VNbS4, sheet, +2% biaxial strain in its plane by LDA => work function φ 6.32 eV